Simulation summary

## ZrO2 in Pca21, interstitial C
DD-RSH-CAM results
shortest C–O bond length, q = +4: 1.25 angstrom
shortest C–O bond length, q = +2: 1.28 angstrom
shortest C–O bond length, q = 0: 1.27 angstrom
shortest C–O bond length, q = -2: 1.36 angstrom